HSE06 on r2SCAN geometries run on indium gallium oxide (amorphous, 2 In per 1 Ga), O atom (bonded to 4 In; 3.27 Å from the defect) at two interstitial H from a split H2 (charge 0; as one H on metal and a hydroxyl; the metals nearest to either H are In at 1.8 Å, Ga at 2.6 Å, In at 2.7 Å, In at 2.7 Å and In at 2.8 Å) (remark: such values missed their lab check; a learned potential made the glass) finished: electric quadrupole coupling constant C_Q of the O-17 nucleus = 3.26 MHz
LAK on r2SCAN geometries run on amorphous In-Zn oxide (In:Zn = 5:1), O atom (bonded to 2 In and 2 Zn; 3.72 Å from the defect) at an O vacancy holding two H (charge +2; as one H on metal and a hydroxyl; the missing O was bonded to 3 In; nearest metals In at 2.0 Å, In at 2.1 Å, In at 2.3 Å, Zn at 3.4 Å and In at 3.6 Å) (remark: such values missed their lab check; a learned potential made the glass) finished: electric quadrupole coupling constant C_Q of the O-17 nucleus = -1.53 MHz
DFT (r2SCAN) run on amorphous multicomponent oxide with In, Ga and Zn cations in a mole ratio of 5:1:6, O atom (bonded to 4 In; 2.80 Å from the defect) at interstitial H (charge -1; as H on metal; nearest metals In at 1.8 Å, In at 1.9 Å, In at 2.8 Å, Ga at 3.1 Å and In at 3.5 Å) (remark: such values missed their lab check; a learned potential made the glass; usually not the lowest form at this charge; includes a lasting rearrangement of the glass) finished: electric quadrupole coupling constant C_Q of the O-17 nucleus = 3.08 MHz, electric field gradient asymmetry parameter = 0.48
r2SCAN with semicore states run on amorphous In-Ga oxide (In:Ga = 3:1), O atom (bonded to 4 In at 2.06 to 2.26 Å), defect-free, quenched sample 7 (remark: such values missed their lab check; a learned potential made the glass) finished: electric quadrupole coupling constant C_Q of the O-17 nucleus = 2.40 MHz
HSE06 on r2SCAN geometries run on amorphous Ga-Zn oxide (Ga:Zn = 1:5), O atom (bonded to 1 Ga and 3 Zn; 2.60 Å from the defect) at an O vacancy holding one H (charge +1; as H on metal; the missing O was bonded to 1 Ga and 3 Zn; nearest metals Zn at 1.9 Å, Ga at 2.0 Å, Zn at 2.0 Å, Zn at 2.4 Å and Zn at 3.1 Å) (remark: such values missed their lab check; a learned potential made the glass) finished: electric quadrupole coupling constant C_Q of the O-17 nucleus = 3.44 MHz
DFT (r2SCAN) run on amorphous multicomponent oxide with In, Ga and Zn cations in a mole ratio of 10:1:1, O atom (bonded to 3 In and 1 Zn; 4.00 Å from the defect) at an O vacancy holding two H (charge 0; as two H on metals; the missing O was bonded to 3 In and 1 Ga; nearest metals Ga at 1.8 Å, In at 2.3 Å, In at 2.4 Å, In at 2.5 Å and In at 3.6 Å) (remark: such values missed their lab check; a learned potential made the glass; includes a lasting rearrangement of the glass; the sign means little, as η is near 1) finished: electric quadrupole coupling constant C_Q of the O-17 nucleus = -1.82 MHz, electric field gradient asymmetry parameter = 0.95
LAK on r2SCAN geometries run on gallium zinc oxide (amorphous, 5 Ga per 1 Zn), O atom (bonded to 2 Ga and 1 Zn; 3.05 Å from the defect) at an O vacancy (charge +2; the missing O was bonded to 2 Ga and 1 Zn; nearest metals Ga at 2.0 Å, Ga at 2.1 Å, Zn at 2.5 Å, Ga at 3.6 Å and Zn at 3.7 Å) (remark: such values missed their lab check; a learned potential made the glass) finished: electric quadrupole coupling constant C_Q of the O-17 nucleus = 5.19 MHz
r2SCAN with semicore states run on amorphous In-Ga-Zn oxide (In:Ga:Zn = 2:1:3), O atom (bonded to 2 In and 1 Ga at 1.89 to 2.30 Å), defect-free, quenched sample 3 (remark: such values missed their lab check; a learned potential made the glass) finished: electric quadrupole coupling constant C_Q of the O-17 nucleus = 4.99 MHz
LAK on r2SCAN geometries run on indium gallium oxide (amorphous, 1 In per 5 Ga), O atom (bonded to 3 Ga at 1.86 to 1.89 Å), pristine structure from quench run 4 (remark: such values missed their lab check; a learned potential made the glass) finished: electric quadrupole coupling constant C_Q of the O-17 nucleus = 5.19 MHz
HSE06 on r2SCAN geometries run on gallium zinc oxide (amorphous, 2 Ga per 1 Zn), O atom (bonded to 2 Ga and 1 Zn; 2.16 Å from the defect) at an O vacancy with one H 3.6 Å away (charge -1; as H on metal; the missing O was bonded to 2 Ga and 1 Zn; the metals nearest to the vacant site are Ga at 1.5 Å, Ga at 1.6 Å, Zn at 2.1 Å, Ga at 3.2 Å and Ga at 3.2 Å) (remark: such values missed their lab check; a learned potential made the glass; metals trap two of the electrons; includes a lasting rearrangement of the glass; the sign means little, as η is near 1) finished: electric quadrupole coupling constant C_Q of the O-17 nucleus = -4.00 MHz
LAK on r2SCAN geometries run on indium gallium oxide (amorphous, 1 In per 2 Ga), O atom (bonded to 1 In and 2 Ga; 3.46 Å from the defect) at an O vacancy holding one H (charge -1; as H on metal; the missing O was bonded to 3 Ga; nearest metals Ga at 1.9 Å, Ga at 2.1 Å, Ga at 2.4 Å, Ga at 2.7 Å and Ga at 3.4 Å) (remark: such values missed their lab check; a learned potential made the glass; it may ionize in a larger cell; metals trap two of the electrons, and in HSE06 such forms are almost never as stable as charge +1; the sign means little, as η is near 1) finished: electric quadrupole coupling constant C_Q of the O-17 nucleus = -4.76 MHz
HSE06 on r2SCAN geometries run on amorphous multicomponent oxide with In, Ga and Zn cations in a mole ratio of 4:1:1, O atom (bonded to 3 In; 3.67 Å from the defect) at interstitial H (charge -1; as H on metal; nearest metals Zn at 1.6 Å, In at 2.4 Å, Ga at 2.9 Å, In at 3.0 Å and In at 3.0 Å) (remark: such values missed their lab check; a learned potential made the glass; usually not the lowest form at this charge) finished: electric quadrupole coupling constant C_Q of the O-17 nucleus = 5.16 MHz